First-principles data

formula & space group & case & method & remark & result & experiment \\
\hline
elpasolite Cs2LiLaCl6 & Fm-3m & +2.25% shear strain between [001] and [110] & r²SCAN & - & lowest zone-center optical phonon frequency (negative if imaginary) 21.93 cm-1; relative permittivity ε$_{r}$ (electronic contribution, averaged over directions) 2.777; directionally averaged long-wavelength refractive index 1.666 & - \\
Pt$_{2}$CoPdGe$_{2}$Si$_{2}$ & #6 & - & MACE-MPA-0 (machine-learned potential) & - & E$_{f}$ -0.52 eV per atom & - \\
B$_{5}$N$_{2}$P$_{3}$ & #44 & - & PET-OMAD-S (machine-learned potential) & - & atomic volume 9.1 Å³/atom & - \\
HgBe$_{3}$S$_{2}$Se$_{2}$ & #25 & +1% (010) biaxial strain & PBEsol+D3(BJ) & - & m$_{h}$* (harmonic average over directions) 0.631 mₑ & - \\
CaSrSn$_{2}$O$_{6}$ & #123 & - & LAK & doubtful: it includes the strain energy of another functional's geometry & E$_{f}$ -2.49 eV per atom & - \\
bcc Ta & - & - & LDA & - & compression modulus 218 GPa & bulk modulus = 200 GPa (298 K, isothermal) \\
ordered NiGe$_{0.5}$Si$_{0.5}$ & #11 & +0.8% (100) biaxial strain & GGA-PBEsol & doubtful & E$_{strained}$ − E$_{unstrained}$ 0.977 meV atom⁻¹ & - \\
ZrTiMo$_{4}$N$_{6}$ & #164 & - & GGA-PBEsol & - & a-axis length 2.861 angstrom; unit-cell edge length c 16.98 angstrom; theoretical density 8.373 g/cm3; mean nearest-neighbour distance 2.155 angstrom & - \\